Calculations on Sb2Te3 (space group R-3m) (+1.5% uniaxial strain along [11-20]) with PBE+D3(BJ) yield a mass density of 6.584 g/cm3, a mean nearest-neighbor separation of 3.034 Å, a shortest Sb nearest-neighbour distance of 3.004 Å, a largest Sb–ligand distance in the first coordination shell of 3.157 Å and a mean transverse strain ε_trans of -0.516 %. As measured, unstrained Sb2Te3 (R-3m) has a density of 6.5 g/cm³ (300 K).